Calculated properties

the reaction Mo(C6H6)(CO)3* → Mo(cyclo[CCHCHCHCHCH])(CO)3* + H* on Mo(110) precovered with 1.7 C6H6 per nm², 1.75 nm² cell by harmonic transition-state theory on rev-vdW-DF2 (remark: this method missed its lab check on clean surfaces' barriers; the barrier may be too high, as the path starts above the reactants' lowest state; may be too fast, as any rise to the separated fragments isn't counted) → log10 of the forward rate constant in s⁻¹ at 200 °C -8.1, log10 of the forward rate constant in s⁻¹ at 300 °C -4.3, log10 of the forward rate constant in s⁻¹ at 400 °C -1.6, log10 of the probability of reaction per impinging gas molecule at 300 °C, provided the layer does not block it 0.0
gas-phase dissociation NbF4(NEtMe)⁺ → NbF3(NEtMe) + F⁺ by ωB97M-V//ωB97X-D3(BJ) (remark: not checked against measurements; the ion is at best metastable) → energy change on dissociation at 0 K 13.91 eV
formation of AlI2* and I* from AlI3* on the Al/Ir-terminated IrAl(110) slab with PF3 preadsorbed at a surface density of 2.9 nm⁻², 1.02 nm² cell by optB88-vdW//rev-vdW-DF2 (remark: the same calculation in rev-vdW-DF2 missed its lab check on clean surfaces' barriers; an adsorbed state may be short-lived; the saddle has no imaginary mode on a rigid slab; the layer rearranges into a higher form than its reference, and a lower one may exist) → E_a from the adsorbed reactant 0.08 eV
bare Ru(10-10), recoil ejection of Ru from the surface, kick 50° from the outward normal at a random open azimuth to the Ru atom, which has 8 Ru-Ru bonds to the surface and is outermost, 0.92 nm² cell at 0 K by RPBE on r2SCAN geometries (remark: the same calculation in r2SCAN missed its lab check on differences between elements' cohesive energies) → energy to remove a neutral Ru atom to infinity without relaxation 7.13 eV
MgZn7Se8 [F-43m, cubic], Cl-on-Se substitution (Cl_{Se}), an ordered alloy, on the 16e site with 3 Zn + 1 Mg neighbours at a mean 2.47 Å, in the growth that favours it most, with chemical potentials relative to the elements of -2.62 eV for Cl and -1.7 eV for Se by r2SCAN with HSE06 band edges + a hydrogenic model with r2SCAN's band mass (remark: not checked against measurements) → formation energy at the VBM for charge state 0 1.78 eV
amorphous gallium-zinc oxide (2:1 Ga:Zn), O atom (bonded to 1 Ga and 2 Zn; 3.38 Å from the defect) at an O vacancy holding one H (charge +1; as H on metal; the missing O was bonded to 3 Ga; nearest metals Ga at 1.7 Å, Ga at 2.1 Å, Ga at 3.0 Å, Ga at 3.0 Å and Zn at 3.1 Å) by r2SCAN (remark: such values missed their lab check; a learned potential made the glass) → ¹⁷O quadrupole coupling C_Q (eQV_zz/h) 5.46 MHz, electric field gradient asymmetry parameter 0.42
amorphous InGaZnO_x (In/Ga/Zn molar ratio 3/1/2), In atom (with a share of the trapped electrons; neighbours O at 2.15, 2.17, 2.23 and 2.23 Å; nearest metal In at 2.78 Å; 4.21 Å from the defect) at interstitial H (charge -1; as a hydroxyl; nearest metals Ga at 2.3 Å, Zn at 2.5 Å, In at 2.6 Å, In at 2.8 Å and Zn at 2.8 Å) by r2SCAN (remark: such values missed their lab check, which had only other elements; a learned potential made the glass; it may ionize in a larger cell; metals trap two of the electrons, and in HSE06 such forms are almost never as stable as charge +1) → indium-115 quadrupolar coupling C_Q -225 MHz, electric field gradient asymmetry parameter 0.61
EtOH adsorbed on Si(111), with one F on each top Si atom, coverage 0.87 per nm², intact by r2SCAN+rVV10 (remark: an idealized termination) → adsorbate-induced shift of the vacuum level -0.74 eV
the reactant complex of the gas-phase insertion TiF4 + SiHCl → Ti(SiHClF)F3, singlet by PW6B95-D3(BJ)//ωB97X-D3(BJ) (remark: not checked against measurements) → relative enthalpy at 298 K (vs. separated reactants) -51.4 kJ/mol
clean GaAs(110), reaction In(CH3)3(g) → In(CH3)2* + CH3* (dissociative adsorption; In(CH3)2 goes to the As atom and CH3 to the Ga atom) at two bonded surface atoms (bare Ga and bare As), 1.35 nm² cell by r2SCAN+rVV10 → zero-point energy correction to the adsorption energy before reaction 0.04 eV, zero-point energy correction to the reaction energy from the separated reactants to the product 0.06 eV
HfO2 [Pca21], Ti on Hf's site next to interstitial H, charge -3, C1 symmetry by HSE06 at r2SCAN's lattice → mean separation of the defect's hydrogen atom from 2 neighbouring hafnium atoms 1.957 Å
TiC [Fm-3m, cubic], N_{i} diffusion, at rest N takes a site of C and pushes that atom out by r2SCAN + harmonic transition-state theory (remark: not checked against measurements; the lowest interstitial has a host atom off its site, which may take a high barrier to reach; in the undisturbed crystal it would dissolve less, bind to vacancies much more strongly and perhaps move faster; most of the impurity would be trapped at vacancies, so a measured diffusivity would be lower) → common logarithm of the diffusion constant in m² s⁻¹ at 100 °C -48.6, common logarithm of the diffusion constant in m² s⁻¹ at 400 °C -30.3, common logarithm of the diffusion constant in m² s⁻¹ at 800 °C -21.9, Arrhenius activation energy E_a of diffusion at 400 °C 3.03 eV, base-10 logarithm of the Arrhenius prefactor for diffusion in m²/s at 400 °C -7.6